Task: estimate the RPBE result for O segregant at the Σ3 (112)[1-10] STGB in bcc Mo (Γ = 1/0.73 atoms/nm²) (remark: only its sign in r2SCAN was checked against measurements).
Answer: Δ(2γ_int) per solute atom in the Rice-Wang model, solute at its most stable site on either fracture surface (negative = embrittling) -2.79 eV

Q: What does r2SCAN give for interstitial C at the metastable form of the coincidence interface of NiAl(110) with N-terminated wurtzite AlN(000-1) (A = 0.93 nm² per solute, coincidence lattice of 8:11 surface meshes, azimuthal rotation 12.4°, AlN strained by 3.7% and -2.7%) (remark: this method missed its lab check; an idealized interface, with no sites tried inside the AlN; the clean interface may be only metastable; the conductor would break within itself first; the fracture surfaces are metastable)?
A: The solute-induced change in the work of separation per solute atom in the Rice-Wang model, solute on the NiAl side after fracture (negative = embrittling) is -0.03 eV and the areal change in work of separation caused by the solute (negative if embrittling), solute on the NiAl fracture surface is -0.01 J/m2.

Q: What does r2SCAN give for Ag at the Σ13 (431)[-111] symmetric tilt grain boundary in fcc Cu (one solute atom per 0.98 nm²) (remark: only its sign was checked against measurements)?
A: The solute-induced change in the work of separation per solute atom in the Rice-Wang model, solute staying where cleavage leaves it (negative = embrittling) is 0.06 eV and the segregation-induced change in ideal work of fracture per unit area, solute staying at its as-cleaved site is 0.01 J/m2.

Q: What does RPBE give for Cl on Cu sites at the (211) twin boundary in θ-CuAl2 (Γ = 1/0.74 atoms/nm²) (remark: not checked against measurements)?
A: The Δ(2γ_int) per solute atom in the Rice-Wang model, solute at its most stable site on either fracture surface (negative = embrittling) is -3.31 eV.